{"compound": "InGa2Al2SbAs4", "space_group": "Cm", "method": "AM05", "remark": "doubtful: the gap is so narrow that the bands may be inverted", "hole conductivity effective mass (directional harmonic mean) [m_e]": 0.068}
{"compound": "Cs2AgAuO2", "space_group": "Fmmm", "method": "PBE+D3(BJ)", "remark": "doubtful", "hole conductivity effective mass (directional harmonic mean) [m_e]": 3.314}
{"compound": "cubic perovskite lithium barium fluoride", "method": "PW91", "remark": "doubtful", "hole conductivity effective mass (directional harmonic mean) [m_e]": 1.887}
{"compound": "In2Ga2AlAs5", "space_group": "Cm", "method": "PBEsol+D3(BJ)", "remark": "doubtful: the gap is so narrow that the bands may be inverted", "hole conductivity effective mass (directional harmonic mean) [m_e]": 0.056}
{"compound": "HfGeSn2O8", "space_group": "Immm", "method": "PBEsol", "hole conductivity effective mass (directional harmonic mean) [m_e]": 1.630}
{"compound": "LiNbO3-type lithium tantalate", "method": "PBE", "remark": "doubtful", "hole conductivity effective mass (directional harmonic mean) [m_e]": 1.949}
{"compound": "BiSb3Se4Te2", "space_group": "Pm", "system": "2D sheet, layer number N = 1", "method": "PBE+D3(BJ)", "remark": "doubtful", "hole conductivity effective mass (directional harmonic mean) [m_e]": 0.822}
{"compound": "AuCuHgI4", "space_group": "P222", "method": "PBE", "hole conductivity effective mass (directional harmonic mean) [m_e]": 0.380}
{"compound": "ordered Sc0.6In0.4N", "space_group": "C2/m", "method": "PBEsol", "remark": "doubtful", "hole conductivity effective mass (directional harmonic mean) [m_e]": 0.776}
{"compound": "Hg2Mg3ZnSe6", "space_group": "P1", "method": "PBEsol", "hole conductivity effective mass (directional harmonic mean) [m_e]": 0.270, "mixing energy relative to HgZn2Se3 and HgMg2Se3 in the Imm2 structure [meV per atom]": 3.798}
{"compound": "LiAgTaNbO6", "space_group": "C2", "method": "PBE", "hole conductivity effective mass (directional harmonic mean) [m_e]": 2.434}
{"compound": "BaSr2Zr2Nb2O12", "space_group": "R3m", "method": "PBEsol", "hole conductivity effective mass (directional harmonic mean) [m_e]": 1.328}
{"compound": "Al6PSb3As2", "space_group": "Pm", "method": "PBEsol", "hole conductivity effective mass (directional harmonic mean) [m_e]": 0.205, "mixing energy relative to Al6PAs5 and Al6PSb5 in the Pm structure [meV per atom]": 24.37}
{"compound": "ordered GaTe0.5Se0.5", "space_group": "P63mc", "system": "2D sheet, layer number N = 1", "method": "r²SCAN+D3(BJ)", "hole conductivity effective mass (directional harmonic mean) [m_e]": 0.202}
{"compound": "Ba3PbS2O10", "space_group": "Cm", "method": "PW91", "remark": "doubtful", "hole conductivity effective mass (directional harmonic mean) [m_e]": 2.622}
{"compound": "ordered W0.5Mo0.5Se2", "space_group": "Pmmn", "system": "2D sheet, 2L", "method": "LDA", "hole conductivity effective mass (directional harmonic mean) [m_e]": 1.377}
{"compound": "AlInPAs", "space_group": "Pm", "method": "RPBE", "hole conductivity effective mass (directional harmonic mean) [m_e]": 0.210}
{"compound": "indium monoselenide", "space_group": "R3m", "system": "2D sheet, layer number N = 1", "method": "LDA", "hole conductivity effective mass (directional harmonic mean) [m_e]": 3.715}
{"compound": "Mg2SnGeO6", "space_group": "R3", "method": "r2SCAN", "hole conductivity effective mass (directional harmonic mean) [m_e]": 2.261, "mixing energy relative to MgGeO3 and MgSnO3 in the R32 structure [meV per atom]": -0.459}
{"compound": "SiSbAsO7", "space_group": "P63", "method": "PBE", "hole conductivity effective mass (directional harmonic mean) [m_e]": 3.039}
{"compound": "HfGeSi4N8", "space_group": "Pm", "method": "PBE", "remark": "doubtful", "hole conductivity effective mass (directional harmonic mean) [m_e]": 1.457}
{"compound": "ordered In0.8Ga0.2P", "space_group": "Imm2", "method": "PBEsol", "hole conductivity effective mass (directional harmonic mean) [m_e]": 0.133, "polycrystalline shear modulus in the Voigt-Reuss-Hill approximation [GPa]": 35.36, "isotropic Young's modulus in the Voigt–Reuss–Hill (VRH) scheme [GPa]": 90.78, "isotropic Poisson ratio (VRH)": 0.284, "empirically estimated Vickers hardness [GPa]": 5.339}
{"compound": "ZnHgIn4S8", "space_group": "F-43m", "method": "PBE", "hole conductivity effective mass (directional harmonic mean) [m_e]": 1.056, "polycrystalline shear modulus in the Voigt-Reuss-Hill approximation [GPa]": 23.57, "isotropic Young's modulus in the Voigt–Reuss–Hill (VRH) scheme [GPa]": 63.07, "highest zone-center phonon frequency of the computed cell [cm^-1]": 347.2, "mixing energy relative to ZnIn2S4 and HgIn2S4 in the Fd-3m structure [meV per atom]": 7.705, "isotropic Poisson ratio (VRH)": 0.338}
{"compound": "ordered Cd0.25Mg0.75O", "space_group": "Amm2", "method": "PBEsol", "hole conductivity effective mass (directional harmonic mean) [m_e]": 1.244, "polycrystalline shear modulus in the Voigt-Reuss-Hill approximation [GPa]": 29.96, "isotropic Young's modulus in the Voigt–Reuss–Hill (VRH) scheme [GPa]": 82.23, "highest zone-center phonon frequency of the computed cell [cm^-1]": 593.8, "isotropic Poisson ratio (VRH)": 0.372, "polycrystalline longitudinal sound velocity [km s⁻¹]": 6.203}
{"compound": "Cd2Zn3S3Se2", "space_group": "R3m", "method": "LDA", "hole conductivity effective mass (directional harmonic mean) [m_e]": 0.351, "polycrystalline shear modulus in the Voigt-Reuss-Hill approximation [GPa]": 25.22, "isotropic Young's modulus in the Voigt–Reuss–Hill (VRH) scheme [GPa]": 67.52, "elastic stiffness coefficient c11 [GPa]": 102.1, "elastic stiffness coefficient c12 [GPa]": 52.79}
{"compound": "Mg4SnPbO8", "space_group": "F-43m", "method": "PBE", "remark": "doubtful", "hole conductivity effective mass (directional harmonic mean) [m_e]": 0.540}
{"compound": "AlSiGeTaO8", "space_group": "I-4m2", "method": "LDA", "remark": "doubtful", "hole conductivity effective mass (directional harmonic mean) [m_e]": 1.396}
{"compound": "LiAlO2", "space_group": "Pna21", "method": "r2SCAN", "hole conductivity effective mass (directional harmonic mean) [m_e]": 2.969}
{"compound": "MoTeSe", "space_group": "C2/m", "system": "2D sheet, layer number N = 1", "method": "GLLB-SC", "hole conductivity effective mass (directional harmonic mean) [m_e]": 0.655}
{"compound": "delta-GaSe", "space_group": "P63mc", "system": "sheet, 2 layers", "method": "LDA", "hole conductivity effective mass (directional harmonic mean) [m_e]": 1.978}
{"compound": "Ta2NbVO10", "space_group": "Pm", "method": "RPBE", "hole conductivity effective mass (directional harmonic mean) [m_e]": 2.240, "mixing energy relative to TaVO5 and TaNbO5 in the Pmn21 structure [meV per atom]": 2.549}
{"compound": "In2TeSe", "space_group": "R3m", "system": "sheet, 3 layers", "method": "PBE+D4", "hole conductivity effective mass (directional harmonic mean) [m_e]": 1.083}